GeSiO4 (I41md), +1% uniaxial strain along [110] by MACE-MPA-0 (machine-learned potential) => energy relative to the unstrained cell 0.655 meV/atom, uniaxial stress, positive in tension 2.379 GPa
Pb5Se2Te3 (No. 12), +1% biaxial strain in the (001) plane by MACE-MPA-0 (machine-learned potential) => energy relative to the unstrained cell 1.578 meV/atom, mean in-plane stress, positive in tension 0.748 GPa
WSiC2 (No. 186), -2% biaxial strain in the (0001) plane by MACE-MPA-0 (machine-learned potential) => energy relative to the unstrained cell 10.31 meV/atom, mean in-plane stress, positive in tension -7.634 GPa
SnGe3 (No. 160), +2% biaxial strain in the (11-20) plane by PET-MAD-S 1.6 (machine-learned potential) => energy relative to the unstrained cell 6.923 meV/atom, mean in-plane stress, positive in tension 2.067 GPa
Janus SnSSe (P3m1), +1.6% biaxial strain in the (0001) plane by PBE+D3 => energy relative to the unstrained cell 4.292 meV/atom, mean in-plane stress, positive in tension 1.694 GPa
Pb4SnSe5 (I4/mmm), +1.5% shear strain between [100] and [001] by PET-OMAD-S (machine-learned potential) => energy relative to the unstrained cell 0.205 meV/atom, shear stress 0.152 GPa
Ge3Si (P-6m2), -3% uniaxial strain along [0001] by Tersoff (force field) => energy relative to the unstrained cell 10.30 meV/atom, uniaxial stress, positive in tension -4.975 GPa
Ga7AlP3As5 (No. 6), -2% biaxial strain in the (001) plane by PET-OMAD-S (machine-learned potential) => energy relative to the unstrained cell 8.865 meV/atom, mean in-plane stress, positive in tension -3.358 GPa
GeSi7 (P-4m2), -2% biaxial strain in the (001) plane by revPBE => energy relative to the unstrained cell 8.793 meV/atom, mean in-plane stress, positive in tension -3.412 GPa
wurtzite gallium phosphide (No. 186), +2.4% uniaxial strain along [11-20] by GFN1-xTB (tight binding) => energy relative to the unstrained cell 4.028 meV/atom, uniaxial stress, positive in tension 2.355 GPa
monoclinic gallium oxide, +1.5% biaxial strain in the (010) plane, other dimensions held by DFT (PBEsol) => energy relative to the unstrained cell 5.429 meV/atom, mean in-plane stress, positive in tension 5.725 GPa
SiC (I-4m2), +1% biaxial strain in the (001) plane by DFT (PBEsol) (remark: doubtful) => energy relative to the unstrained cell 1.958 meV/atom
Cr3FeO6 (No. 146), -3% biaxial strain in the (0001) plane, other dimensions held by rigid-ion Morse (force field) => energy relative to the unstrained cell 32.41 meV/atom, mean in-plane stress, positive in tension -18.98 GPa
Ta2O5 (Cmmm), +3% biaxial strain in the (001) plane by PET-MAD-S 1.6 (machine-learned potential) => energy relative to the unstrained cell 39.05 meV/atom, mean in-plane stress, positive in tension 14.17 GPa
Sn2SiGeSe8, ultrathin sheet, +1.2% biaxial strain in its plane by PW91 => energy relative to the unstrained cell 2.839 meV/atom, mean in-plane stress, positive in tension 0.994 N/m
CoAu2Ag (No. 25), +0.5% biaxial strain in the (001) plane by EAM (force field) => energy relative to the unstrained cell 0.437 meV/atom, mean in-plane stress, positive in tension 0.901 GPa